Calculated properties

compound	symmetry	system	observed	functional	result
CdBr2Cl3	P-1	-	-	r2SCAN+rVV10	ΔHf -0.7 eV/atom
MnTaNb2S6	#182	-	-	r2SCAN+rVV10	maximum local magnetic moment 4.08 μ_B; saturation magnetization 0.28 T; absolute DOS spin polarization at EF 55 %; energy of the lowest non-ferromagnetic order relative to the ferromagnetic state 16 meV per magnetic atom
Cu2SnTaTe5	P-1	-	-	r2SCAN+rVV10	net magnetic moment μ 0.0 Bohr magnetons per atom
SiO2	#12	-	SiO2 (amorphous, vitreous silica): Young's modulus 72 GPa; SiO2 (amorphous, vitreous): shear modulus 31 GPa (298 K)	r2SCAN	shear modulus 83 GPa; Young's modulus 212 GPa
Fe2Co13	#2	-	-	r2SCAN	density ρ 8.87 g/cm³; decomposition energy (negative if stable) 54 meV/atom; cohesive energy (E_coh) 4.72 eV/atom; electronic DOS g(EF) 0.66 per eV per atom
WFe4B2P	I4/mcm	double counting: fixed, bands: pbesol, kelvin: 600	-	PBEsol+DMFT at 600 K with a fixed double counting, paramagnetic	charge gap of the paramagnetic DMFT solution 0.0 eV; DMFT mass enhancement 2.71; Sommerfeld constant per formula unit calculated within DMFT 108.4 mJ/(mol K²); largest persistent on-site moment along one axis in the paramagnetic DMFT solution 0.95 μ_B; largest instantaneous local magnetic moment along one axis from DMFT 1.95 μ_B
NH4CrCl3	#9	-	-	HSE06+D3	calculated smallest direct gap 2.81 eV; density ρ 2.32 g/cm³
HgTeS3	P-1	-	-	r2SCAN	ΔHf 0.0 eV/atom